compound, symmetry, case, theory, remark, result
ordered Hf₀.₅Zr₀.₅O₂, Pc, "pair made of an O vacancy and La on the Hf site (V_O–La_Hf), polar orthorhombic phase, alternating Hf/Zr (001) layers, charge state -1, O site coordinated by 2 Hf (2.04–2.13 Å) and 1 Zr (2.17 Å)", DFT (r2SCAN), "such values missed their lab check, which had only other elements", "Zr 3d initial-state CLS (binding-energy scale, perfect-crystal reference) of one atom at a distance of 2.8 Å from the defect centre -0.74 eV; Zr 3d initial-state CLS (binding-energy scale, perfect-crystal reference) of one atom at a distance of 3.4 Å from the defect centre -0.29 eV"
the reaction TaF5* → TaF4* + F* on Al-terminated Al3Ta(110) precovered with 7.2 CH3 per nm², -, 1.4 nm² cell, rev-vdW-DF2, this method missed its lab check on clean surfaces' barriers; the layer has a lower arrangement that the search missed; the saddle has no imaginary mode on a rigid slab; the layer rearranges into a lower form than its reference, "change in apparent activation energy relative to the clean surface, both measured from the gas phase 1.85 eV"
Mo, Im-3m, "Cu-H pair (Cu on Mo's site and interstitial H), 108-site supercell, 2.79 Å apart, sharing 2 host neighbours, H beside 4 Mo", DFT (r2SCAN), not checked against measurements, binding energy (positive for attraction) 0.147 eV
As vacancy with added N near the Al₂O₃/As-terminated In₀.₅Ga₀.₅As(001) interface, -, "1.1 Å into the In₀.₅Ga₀.₅As from its upper (001) interface with Al₂O₃, arsenic-terminated (interface 1)", hybrid DFT (HSE06), one site in one model; not checked against measurements, "N binding energy at fixed charge state q = 0 (free-atom reference, positive = bound) 5.67 eV; N binding energy E_b (free-atom reference, E_F at the In₀.₅Ga₀.₅As VBM, positive = bound) 4.40 eV; E_bind(N) (isolated-atom reference, exothermic positive, E_F at midgap of In₀.₅Ga₀.₅As) 4.99 eV; N binding energy E_b (free-atom reference, positive if bound, E_F at the In₀.₅Ga₀.₅As CBM) 5.25 eV"
Re_4/θ-TaN(0001) with 1 ML NH occupying the next N sites, -, unreacted with the surface, RPBE, the same calculation in r2SCAN+rVV10 missed its lab check; a lower flat form between the capping groups may have been missed; rests on an intact structure that is metastable against reacting with the surface; an idealized termination, energy change on going from the flat-lying to the heaped or upright form -2.66 eV
zinc blende gallium phosphide, -, "pair made of a P vacancy and Mg on the Ga site (V_P–Mg_Ga), charge +1, spin 1/2, about C3v symmetry, nucleus: Mg with 3 P at 2.46 Å, part of the defect, 3.95 Å from the atom with the most spin", PBEsol on HSE06 geometries, this charge is never the stable one; the isotropic part lacks core polarization, ²⁵Mg Fermi contact term a_iso -5.12 MHz; ²⁵Mg axial hyperfine parameter b (A∥ = a + 2b) -1.28 MHz
a-InGaZnO (In:Ga:Zn = 3:2:1), -, "O atom (bonded to 1 In, 1 Ga and 2 Zn; to 1 Ga and 3 Zn without the defect; 2.42 Å from the defect) at an O vacancy with one H 3.5 Å away (charge -1; as H on metal; the missing O was bonded to 1 Ga and 3 Zn; the metals nearest to the vacant site are Zn at 1.5 Å, Ga at 1.7 Å, Zn at 2.0 Å, In at 3.3 Å and Ga at 3.5 Å)", DFT (r2SCAN), "such values missed their lab check; a learned potential made the glass; metals trap two of the electrons, and in HSE06 such forms are almost never as stable as charge +1", nuclear quadrupole coupling constant C_Q of ¹⁷O 2.37 MHz; EFG asymmetry parameter η 0.52
a-InGaZnO (In:Ga:Zn = 1:3:6), -, "Zn atom (bonded to 4 O; 3.77 Å from the defect) at an O vacancy (charge 0; the missing O was bonded to 1 Ga and 2 Zn; nearest metals Zn at 1.3 Å, Ga at 1.6 Å, Ga at 2.8 Å, Zn at 2.9 Å and Zn at 3.4 Å)", HSE06 on r2SCAN geometries, "such values missed their lab check; a learned potential made the glass; the sign means little, as η is near 1", ⁶⁷Zn quadrupole coupling constant (C_Q) -18.3 MHz